First-principles data

* reduced-density amorphous InGaZnO4 (ρ = 5.53 g cm⁻³), O atom (bonded to 1 In, 2 Ga and 1 Zn at 1.90 to 2.17 Å) (the higher in coupling of 2 such), pristine, quenched model 5: LAK on r2SCAN geometries (remark: such values missed their lab check; a learned potential made the glass) ¹⁷O quadrupolar coupling constant C_Q 2.26 MHz